[r2SCAN+U] orthorhombic UPtNi₂O₈ in Cmmm: closest Pt–O contact distance = 1.92 Å, closest Ni–O contact distance = 1.98 Å, closest U–O contact distance = 1.98 Å
[r2SCAN+rVV10] tetragonal V₄S₉Br₄ in P4/nmm: nearest-neighbour spacing d(S–S) = 2.03 Å, closest V–S contact distance = 2.38 Å, closest V–Br contact distance = 2.61 Å
[r2SCAN] tetragonal HgRu₂Lu₃ in P4/mmm: closest Lu–Ru contact distance = 2.83 Å, closest Lu–Hg contact distance = 3.16 Å
[r2SCAN] hexagonal AlNiSc in P-62m: closest Ni–Al contact distance = 2.44 Å, closest Sc–Ni contact distance = 2.71 Å
[r2SCAN] BaHf2CuAs4 in Cmcm: closest Cu–As contact distance = 2.36 Å, closest Hf–As contact distance = 2.68 Å, closest Ba–As contact distance = 3.17 Å
[r2SCAN] Ca2Au3Zn6 in P-62m: nearest-neighbour spacing d(Zn–Zn) = 2.52 Å, closest Au–Zn contact distance = 2.56 Å, closest Ca–Au contact distance = 3.13 Å
[r2SCAN] trigonal Fe₅Si in P-3m1: nearest-neighbour spacing d(Fe–Fe) = 2.43 Å, closest Fe–Si contact distance = 2.47 Å
[r2SCAN+rVV10] FeSb in Pmma: closest Fe–Sb contact distance = 2.53 Å, nearest-neighbour spacing d(Fe–Fe) = 2.54 Å
[r2SCAN] monoclinic ordered AgGa₀.₅Al₁.₅ in P2₁/m: closest Ag–Al contact distance = 2.63 Å, closest Ag–Ga contact distance = 2.64 Å
[r2SCAN] tetragonal RuAc₂KO₅ in P4/mbm: closest Ru–O contact distance = 1.94 Å, closest Ac–O contact distance = 2.48 Å, closest K–O contact distance = 2.95 Å
[r2SCAN] monoclinic GaAuBa₄ in C2/c: closest Ba–Au contact distance = 3.29 Å, closest Ba–Ga contact distance = 3.50 Å
[r2SCAN+rVV10] C5H7N3OS2 in P-1: closest H–N contact distance = 1.05 Å, closest C–H contact distance = 1.09 Å, closest C–O contact distance = 1.23 Å, closest C–N contact distance = 1.30 Å, closest C–S contact distance = 1.73 Å
[r2SCAN+rVV10] monoclinic diphosphorus trioxide (P₂O₃) in P2₁/c: closest P–O contact distance = 1.62 Å
[r2SCAN+rVV10] triclinic C₁₅H₂₄N₂O₄ in P1: closest H–N contact distance = 1.03 Å, closest C–H contact distance = 1.08 Å, closest C–O contact distance = 1.25 Å, nearest-neighbour spacing d(C–C) = 1.39 Å
[r2SCAN] monoclinic Pd₅Ge₃ in C2/c: closest Pd–Ge contact distance = 2.49 Å
[r2SCAN+U] monoclinic VZn₂O₄ in C2/m: closest V–O contact distance = 1.87 Å, closest Zn–O contact distance = 1.89 Å